First-principles data

DFT (r2SCAN) run on Hf4N5 (space group I4/m, #87), neutral nitrogen vacancy (5-fold site), 36-atom cell finished: mean radial displacement of the defect's first coordination shell (positive outward) = 0.066 angstrom, largest displacement of a host atom = 0.141 angstrom
DFT (LDA) run on CsCl-type TiZn, neutral antisite titanium on the zinc sublattice, 32-atom cell (remark: doubtful: the moment doesn't fit the electron count, so bands are partly filled on this k-mesh) finished: total magnetization of the cell = 0.515 μ_B, largest local spin magnetic moment μ_spin = 0.255 μ_B
SOGGA run on LiLuSeS (space group P1, #1) (remark: doubtful) finished: average electron effective mass = 0.37 m0
PET-OMat-S (machine-learned potential) run on ZrIrPt2 (space group P4/mmm, #123), neutral nitrogen interstitial defect, 32-atom cell, from the pure elements finished: formation energy E_f = 1.91 eV